DFT results

Crystal & System & Theory & Remark & Decadic logarithm of the reaction probability per incident molecule at 250 °C \\
\hline
pristine TiN(100) & reaction ZrCp(NMe2)3 → Zr(C5H5)(NMe2)2* + NMe2* (ZrCp(NMe2)3 = (cyclopentadienyl)tris(dimethylamido)zirconium) at a full inhibitor layer of aniline (bound by aniline → C6H6N* + ½ H2; 4.5 per nm²), 1.78 nm² slab cell, gas phase at 10 Pa & transition-state theory on optB88-vdW//r2SCAN+rVV10 & not checked against measurements; from a constrained structure, not a true saddle; the inhibitors move aside, over an unknown barrier; with estimated vibrations & -51.3 \\